Simulation summary

1. CdMg₄O₅ (I4̄m2): DFT-PBEsol heat of formation -2.29 eV per atom
2. Ca2ZnAs2 (Cmc21): DFT-r2SCAN CBM effective mass 0.33 m_0
3. SnGe₂Te₆ (C2/c): OFR2 (remark: doubtful: it includes the strain energy of another functional's geometry) heat of formation 0.00 eV per atom
4. CaRuCoAs₂ (I4̄m2): DFT (LDA) near-Fermi-level density of states (DOS, window half-width ≈ 0.2 eV) 0.461 states/eV per atom
5. Pb₅SnSe₃Te₃ (P3m1): DFT-PBEsol (remark: doubtful: the gap is so narrow that the bands may be inverted) mh* (harmonic average over directions) 0.084 m_0
6. AlB₅N₆ (P3m1), +2.25% biaxial strain in the (0001) plane: revTPSS calculated smallest direct gap 5.143 eV
7. tetragonal scheelite BiVO4 (I41/a), -1% uniaxial strain along [001]: evGW0@r²SCAN calculated electronic band gap 3.75 eV
8. In₅Ga₂P₅As₂ (R3m), -0.75% biaxial strain in the (0001) plane: DFT-r2SCAN volume 24.6 Å3/atom